Simulation summary

## α-cristobalite SiO2(101) with 4.9 F per nm², etch step (*O)3SiF + ClF3(g) → (*O)2SiF2 + *OClF2 (ClF3 breaking the Si-O back bond), 1.63 nm² cell
r2SCAN+rVV10 results
length of the new Si-F bond in the product: 1.58 Å
length of the new O-Cl bond in the product: 1.82 Å

## (100) silicon with a 2×1 dimer reconstruction and every dimer atom singly F-terminated, etch step (*Si)2(*SiF)SiF + F2(g) → (*Si)2SiF2 + *SiF2 (F2 breaking the Si-Si dimer bond; doped with P; P in place of a subsurface Si, two bonds from the site), 1.18 nm² supercell
r2SCAN+rVV10 results
remark: a state is metallic, and so sensitive to the k-mesh; for very heavy doping, and the dopant's effect is uncertain by about 0.1 eV
length of the new Si-F bond in the product (shorter of two): 1.58 Å
length of the new Si-F bond in the product (longer of two): 1.58 Å

## β-Si3N4(10-10) with 4.5 NH2 and 4.5 NH per nm², etch step (*N)3SiF + HF(g) + HF(g) → (*N)2SiF2 + *NH + HF(g) (HF breaking the Si-N back bond, with a second HF as the proton's relay), 1.32 nm² cell
r2SCAN+rVV10 results
length of the new Si-F bond in the product: 1.60 Å
length of the new N-H bond in the product: 1.02 Å